Simulation summary

Crystal & Symmetry & Method & Remark & Result \\
\hline
orthorhombic intermetallic Ti$_{2}$CuZn & Cmmm & PBEsol & - & DOS near E$_{F}$ (about ±0.4 eV) 1.091 states/eV per atom; spin polarisation of the electronic states near the Fermi level -7.41 %; ω$_{max}$(Γ) of the simulation cell 271.4 1/cm; maximum spin magnetic moment on a single atom 0.291 Bohr magnetons \\
cubic Au$_{4}$In$_{7}$Sb (gold indium antimonide) & P-43m & r2SCAN & doubtful & DOS near E$_{F}$ (about ±0.4 eV) 0.287 states/eV per atom \\
hexagonal Ti$_{2}$TaAlC$_{2}$ (titanium tantalum aluminum carbide) & P6$_{3}$mc & MS1 & - & DOS near E$_{F}$ (about ±0.4 eV) 0.309 states/eV per atom \\
monoclinic WTlOIBr$_{3}$ & Cm & optB86b-vdW & - & DOS near E$_{F}$ (about ±0.4 eV) 0.581 states/eV per atom \\